DFT results

Q: What does PET-OMat-S (machine-learned potential) give for Zn2Ni4CoFeC2 (I4/mmm, tetragonal)?
A: The G_VRH is 84.52 GPa, the aggregate Young's modulus Y (VRH) is 223.0 GPa, the elastic stiffness coefficient c11 is 284.9 GPa, the elastic stiffness coefficient c12 is 203.4 GPa, the elastic stiffness coefficient c13 is 110.3 GPa and the elastic stiffness coefficient c33 is 432.9 GPa.

Q: What does MACE-MPA-0 (machine-learned potential) give for Fe3VTa4 (I4/mmm, tetragonal)?
A: The G_VRH is 72.76 GPa, the aggregate Young's modulus Y (VRH) is 195.5 GPa, the elastic stiffness coefficient c11 is 301.1 GPa, the elastic stiffness coefficient c12 is 171.4 GPa, the elastic stiffness coefficient c13 is 156.8 GPa and the elastic stiffness coefficient c33 is 302.7 GPa.